AuAg(100) (space group Pmma), thickness t = 11.9 Å by AM05 => DOS within ~0.2 eV of EF 0.301 states/eV per atom
Ti4SnBiN2 (space group P-6m2) by AM05 => DOS within ~0.2 eV of EF 0.610 states/eV per atom